Calculated properties

[r²SCAN] amorphous In-Ga oxide (In:Ga = 2:1), O atom (bonded to 4 In; 3.95 Å from the defect) at an O vacancy (charge +2; the missing O was bonded to 4 In; nearest metals In at 2.3 Å, In at 2.3 Å, In at 2.5 Å, In at 2.7 Å and Ga at 3.8 Å) (remark: not checked against measurements; a learned potential made the glass; without the cell's charged background, about 0.2 eV higher per unit of positive charge; with the core hole its sign may differ): O 1s binding energy shift in the initial-state approximation, relative to the O mean in the pristine film = 0.03 eV, O 1s binding energy shift in the initial-state approximation, relative to the same atom without the defect = -0.16 eV
[r²SCAN] a-In-Zn-O (cation ratio In:Zn = 2:1), O atom (bonded to 1 In and 3 Zn; 3.48 Å from the defect) at an O vacancy (charge 0; the missing O was bonded to 1 In and 2 Zn; nearest metals Zn at 1.7 Å, In at 1.8 Å, Zn at 2.4 Å, In at 3.5 Å and In at 3.5 Å) (remark: not checked against measurements; a learned potential made the glass; includes a lasting rearrangement of the glass; with the core hole its sign may differ): O 1s binding energy shift in the initial-state approximation, relative to the O mean in the pristine film = 0.16 eV, O 1s binding energy shift in the initial-state approximation, relative to the same atom without the defect = -0.35 eV
[r²SCAN] amorphous In-Ga-Zn oxide (In:Ga:Zn = 2:1:3), O atom (bonded to 1 In, 1 Ga and 1 Zn; 3.02 Å from the defect) at interstitial H (charge +1; as a hydroxyl; nearest metals Zn at 2.4 Å, In at 2.5 Å, Zn at 2.7 Å, In at 2.7 Å and Ga at 3.0 Å) (remark: not checked against measurements; a learned potential made the glass; includes a lasting rearrangement of the glass; without the cell's charged background, about 0.2 eV higher per unit of positive charge; with the core hole its sign may differ): O 1s binding energy shift in the initial-state approximation, relative to the O mean in the pristine film = 0.29 eV, O 1s binding energy shift in the initial-state approximation, relative to the same atom without the defect = 0.06 eV